Computed values

Within DD-RSH-CAM, Bi on Al's site in Al4Sb3As (space group P-43m) (an ordered alloy) is found to have a spectral width of the emission at T = 300 K (e⁻ capture, initial q = +1) of 0.18 eV.

Within DD-RSH-CAM, Rh on In's site in InAlP2 (space group P-4m2) is found to have a spectral width of the emission at T = 300 K (e⁻ capture, initial q = +1) of 0.25 eV.

Within DD-RSH-CAM, Cr on Al's site in Ga3AlP4 (space group P-43m) (an ordered alloy) (remark: this method missed its lab check on levels) is found to have a spectral width of the emission at T = 300 K (e⁻ capture, initial q = 0) of 0.27 eV.

Ag_Mg in Al2MgO4 spinel (space group Fd-3m) was studied in DD-RSH-CAM (remark: this method missed its lab check on levels), where its spectral width of the emission at T = 300 K (e⁻ capture, initial q = 0) equals 0.78 eV.